NH<sub>3</sub>* → NH<sub>2</sub>* + H* on Rh(111) precovered with 11.9 O/nm², 1.01 nm² cell by optB88-vdW//rev-vdW-DF2 (remark: the same calculation in rev-vdW-DF2 missed its lab check on clean surfaces' barriers) → activation barrier from the adsorbed reactant 2.21 eV, reverse activation barrier from the separately adsorbed products 0.62 eV, energy of the transition state relative to the gas-phase reactant 0.72 eV, energy of the transition state less that on the clean surface, both relative to the gas 0.42 eV
surface reaction BH<sub>2</sub>OC(CF<sub>3</sub>)(CHC(CF<sub>3</sub>)(O))(ads) → hfac(ads) + BH<sub>2</sub>(ads) on Ru(0001), hfac: hexafluoroacetylacetonate by r2SCAN+rVV10//rev-vdW-DF2 (remark: the same calculation in rev-vdW-DF2 missed its lab check; a lower, chelated state may have been missed) → activation barrier from the adsorbed reactant 0.74 eV
reaction IrCp(CO)2* → IrCp(CO)* + CO* on Ir(111) precovered with 1.9 (Cp) per nm², 1.61 nm² cell by optB88-vdW//rev-vdW-DF2 (remark: the same calculation in rev-vdW-DF2 missed its lab check on clean surfaces' barriers; an adsorbate's ring lies on the surface, and has nearly left its metal; the layer has a lower arrangement that the search missed) → activation barrier from the adsorbed reactant 0.01 eV
elementary step CH<sub>3</sub>N(CH<sub>3</sub>)CH<sub>2</sub>CHNCH* + * → N(CH<sub>3</sub>)<sub>2</sub>* + CH<sub>2</sub>CHNCH* on Al-terminated NiAl(100) by r2SCAN+rVV10//rev-vdW-DF2 (remark: the same calculation in rev-vdW-DF2 missed its lab check) → activation barrier from the adsorbed reactant 0.80 eV
bond-breaking step Si(CH3)2* → SiCH3* + CH3* on the Al/Cu-terminated (101) slab of θ-CuAl2 by r2SCAN+rVV10//rev-vdW-DF2 (remark: the same calculation in rev-vdW-DF2 missed its lab check) → activation barrier from the adsorbed reactant 1.22 eV
reaction TaCp(CO)3* → TaCp(CO)2* + CO* on N-terminated ε-TaN(10-11) by rev-vdW-DF2 (remark: this method missed its lab check; the saddle has no imaginary mode on a rigid slab; an earlier saddle may be higher) → activation barrier from the adsorbed reactant 0.23 eV
the reaction AlH(CH3)2* → AlH(CH3)* + CH3* on Al-terminated Al3Ti(110) precovered with 6.4 I per nm², 1.4 nm² cell by r2SCAN+rVV10//rev-vdW-DF2 (remark: the same calculation in rev-vdW-DF2 missed its lab check on clean surfaces' barriers; the surface itself rearranges; the layer rearranges into a lower form than its reference; an adsorbed state may be short-lived; the layer has a lower arrangement that the search missed; counts from the reactant's rearranged layer) → activation barrier from the adsorbed reactant 0.55 eV
Al(Me-amd)(C<sub>2</sub>H<sub>5</sub>)(ads) → Al(C<sub>2</sub>H<sub>5</sub>)(ads) + Me-amd(ads) on Al-terminated Ni<sub>2</sub>Al<sub>3</sub>(10-11), Me-amd: N,N'-dimethylacetamidinate by rev-vdW-DF2 (remark: this method missed its lab check; DFT didn't follow the whole path) → activation barrier from the adsorbed reactant 1.00 eV